When cubic GaCu2Ti (F-43m) is calculated with LAK, the atomic volume is 14.0 A^3/atom.